Simulation summary

| Crystal | Space group | Case | Method | Remark | Result |
|---|---|---|---|---|---|
| Ta4Rh5 | - | (100) film, about 8 Å thick ({110} on the underlying cubic axes), with Ru for the outermost Rh | GGA-PBEsol | - | mean nearest-neighbour (NN) spacing 2.553 Å; z_max − z_min of the atomic positions 7.150 Å; substituent–host nearest-neighbor distance in the film 2.490 Å |
| silver aluminum telluride (AgAlTe₂) | I-42d | P atom occupying an Al lattice site, 1/8 substitution | r2SCAN+rVV10 | - | ΔE_sub 2.95 eV |
| BaScAsO5 | C2/c | - | rVV10 | - | calculated widest band gap in the vicinity of the Fermi level 2.946 eV; calculated gap between the highest occupied and lowest unoccupied levels 2.946 eV |
| UFeC2 | P4/nmm | Lu substituting for U, 1 in 8 | HSE | doubtful: it includes the strain energy of another functional's geometry | ΔE_sub 0.53 eV |